With rev-vdW-DF2, we obtain for the band of the bend of OH bonded to Si (mixed with the Si-O stretch of OH bonded to Si; 2 modes per cell) at the reacting site before the step O-SiMe3* + MgCp2 → O-Mg(C5H5)* + Si(C5H5)Me3 (earlier: SiMe3(NMe2) binds at O-H and loses NMe2 as HNMe2) on OH-terminated α-cristobalite SiO₂(101) with 4.9 single Si-OH groups per nm² (1.6 nm² cell) (remark: such values missed their lab check in r2SCAN+rVV10) a mean harmonic wavenumber weighted by IR intensity of 879 cm⁻¹.